Simulation summary

formula & case & functional & remark & result \\
\hline
amorphous SiO$_2$ with a surface OH concentration of 4.1 × 10¹⁴ cm⁻² & etch step (*O)2Si(OH)2 + H2O(g) + H2O(g) → (*O)Si(OH)3 + *OH + H2O(g) (H2O breaking the Si-O back bond, with a second H2O as the proton's relay; once the site has reacted with 1 H2O), initial coordination shell of the reacting Si: 4 O at 1.61, 1.63, 1.63 and 1.63 Å, scissile bond 1.63 Å, supercell area 1.45 nm² & r2SCAN+rVV10 & one patch of a glass that a learned potential made; one site of one small amorphous model; the surface is metastable, as it has a lower form; so low a frequency is only rough & TS imaginary frequency (lower bound) 115 cm⁻¹ \\
bare Co(0001) & surface Co atom (bonded to 9 Co, and to C of the adsorbate; 0.1 Å above the adsorbate-free surface's top heavy atom; one of 3 alike) beside reacted GaEt3 (split into C4H10Ga (on Co) and C2H5 (on Co)), coverage 1.19 per nm² & RPBE ΔSCF on r2SCAN+rVV10 geometries & its lab check passed, but had no case like this; other products may be lower; about the mean of a spin-split line & Co 2p3/2 core-level shift with respect to the substrate line -0.12 eV \\
wurtzite GaN alloyed with Lu at 50% of the cation sites & no applied stress, one SQS realization with cell contents Ga$_{24}$Lu$_{24}$N$_{48}$ & DFT (PBEsol) & not checked against measurements & a lattice parameter 3.469 Å; unit-cell dimension along the c axis 5.219 Å \\
GaN capped with Si$_3$N$_4$ on its polar surfaces & N atom (bonded to 1 H at 1.03 Å, 2 Si at 1.84 to 2.10 Å and 1 Ga at 2.03 Å; 3.4 Å from the defect's centre; 1.4 Å into the amorphous Si3N4 from the interface at the Ga face (0001) of GaN) at a Ga dangling bond (backed by three N) (charge -1; 0.5 Å into the GaN from the interface at the Ga face (0001) of GaN) in a stack & PBEsol ΔSCF on HSE06 geometries & atoms' shifts narrowly missed their lab check; one small model of the interface; the defect has rebonded away from its first site; includes this model's interface dipole & E$_B$(N 1s) − ⟨E$_B$⟩(N 1s inside defect-free GaN) 0.47 eV; N 1s initial-state shift with respect to the average binding energy in the interior of the GaN without the defect 0.06 eV; screening contribution to the N 1s core-level shift, referenced to the average inside the GaN without the defect 0.41 eV \\
tetragonal (P42/nmc) phase of HfO$_2$ doped with Sb on 18.8% of cation sites, with 4.69% of the O sites vacant for charge compensation & no applied stress, one SQS realization with cell contents Hf$_{26}$Sb$_6$O$_{61}$ & r2SCAN+rVV10 & not checked against measurements; the tetragonal cell is distorted, and is tetragonal only on average & Hill-averaged bulk modulus 176 GPa; G$_H$ 73 GPa \\
the aqueous equilibrium [SnF(OH)3(H2O)2] + HF ⇌ [SnF2(OH)2(H2O)2] + H2O & - & ωB97M-V/C-PCM//B3LYP-D4 with no outer waters & not checked against measurements, and ωB97M-V/SMD's mean absolute error on binding constants is 8.1 log units & log_10 K (25 °C) 6.3 \\
Si$_2$N$_2$O glass & reaction Si-O + HBr → Si-Br + H-O of one molecule with one Si-O bond, one bond chosen as representative, 1.6 Å long, coordination 3 O + 1 N at the attacked Si and 2 Si at the leaving O, angle at that O 145° & r2SCAN+rVV10 & not checked against measurements; a learned potential made the glass; other bonds change too & energy of the pre-reaction complex relative to the gas-phase molecule and the bare glass 2.86 eV \\
shorted MIM capacitor with a wurtzite Al$_{0.75}$Sc$_{0.25}$N(0001) dielectric and Cu(111) electrodes & single-domain film of 8 cation layers, minority cations ordered in zigzag chains, sharp interfaces, fcc Cu electrodes strained to the film lattice & LDA on r2SCAN+rVV10 geometries & the same calculation in HSE06 missed its lab check & electron barrier height for polarization directed away from the interface 1.77 eV; n-type SBH (polarization into the interface) 1.80 eV; Schottky barrier for holes Φ$_{Bp}$ (P away from the contact) 1.74 eV; hole SBH at the interface on the head side of the polarization vector 1.72 eV \\